hybrid DFT (HSE06) run on alpha-Al2O3, Ca_{Al}–Va_{O} center, charge 0, spin 1/2, about C1 symmetry, nucleus: Al with 5 O at 1.80 to 1.97 Å, 2.91 Å from the atom with the most spin (remark: the isotropic part lacks core polarization) finished: ²⁷Al principal hyperfine constant A_ii (smallest in magnitude) = 72.2 MHz, intermediate-magnitude principal value of the ²⁷Al hyperfine tensor = 72.3 MHz, principal ²⁷Al hyperfine coupling of largest magnitude = 104 MHz